## ordered In₀.₂₅Ga₀.₂₅Al₀.₅Sb (P222, orthorhombic), Al-site Ti (Ti(Al)) (6-fold site), 1 out of 8
PBE results
remark: doubtful: it includes the strain energy of another functional's geometry
ΔE_sub: 0.04 eV

## ordered Mg₀.₅Cd₀.₅Te (R3m, rhombohedral), Mg-site Zn (Zn(Mg)), biaxially strained by -2% in the (0001) plane ({111} in cubic notation), substituted fraction 1/7
MACE-MPA-0 (machine-learned potential) results
ΔE_sub: 0.78 eV

## Ga5Al3As8 (P3m1), Si substituting for Ga (site 5 of 5), 1 in 15
PBE+D3 results
remark: doubtful: it includes the strain energy of another functional's geometry
ΔE_sub: 1.22 eV

## NaLiHg (P-6m2), Cu substituting for Li, 1 in 12
PET-OMAD-S (machine-learned potential) results
ΔE_sub: 0.58 eV

## N3 Ti2 Zr1 (P-3m1, trigonal), Zr-site Hf (Hf(Zr)), 1 out of 4
PET-OMAD-S (machine-learned potential) results
ΔE_sub: -0.02 eV

## ordered Mg₀.₅Cd₀.₅S (R-3m, rhombohedral), Cd-site Ga (Ga(Cd)), 1 out of 7
r2SCAN results
ΔE_sub: 1.11 eV

## C2 Pb1 Si1 (R3m, rhombohedral), Pb-site In (In(Pb)), ε_biaxial = -1%, strain plane (0001) in the ordered-cell basis, doping level 1/7
PBE results
remark: doubtful
ΔE_sub: -0.84 eV

## LiSb (P4/mmm), Ga substituting for Li, 1 in 16
PBEsol results
ΔE_sub: 1.39 eV

## In4 N3 P1 (P-43m, cubic), P-site Te (Te(P)), 1 out of 4
SCAN results
remark: doubtful: it includes the strain energy of another functional's geometry
ΔE_sub: 0.90 eV

## Ga1 Ti2 (P6₃/mmc, hexagonal), Ga-site Zn (Zn(Ga)), 1 out of 12
LDA results
ΔE_sub: 0.99 eV

## TaNbC2 (P4/mmm), Ti substituting for Nb, 1 in 8
rev-vdW-DF2 results
remark: doubtful: it includes the strain energy of another functional's geometry
ΔE_sub: -0.84 eV

## Pd3 Pt1 Si4 Zr4 (Pm, monoclinic), Zr-site Sc (Sc(Zr)) (site 2 of 4), 1 out of 8
LDA results
remark: doubtful: it includes the strain energy of another functional's geometry
ΔE_sub: 0.11 eV

## As2 Ga1 In2 P1 (Imm2, orthorhombic), In-site Zn (Zn(In)) (next to 4 As), 1 out of 10
MACE-MPA-0 (machine-learned potential) results
ΔE_sub: -0.01 eV

## strontium titanate (R3m, rhombohedral), Ti-site Bi (Bi(Ti)), 1 out of 7
PBE results
ΔE_sub: 8.36 eV

## Co3NiSi8 (Cmmm), Ru substituting for Co (site 2 of 2), 1 in 6
vdW-DF results
remark: doubtful: it includes the strain energy of another functional's geometry
ΔE_sub: 0.78 eV

## ordered Sn₀.₇₅Si₀.₂₅C (P-43m, cubic), Sn-site Ga (Ga(Sn)), 1 out of 12
PET-OMat-S (machine-learned potential) results
ΔE_sub: -0.15 eV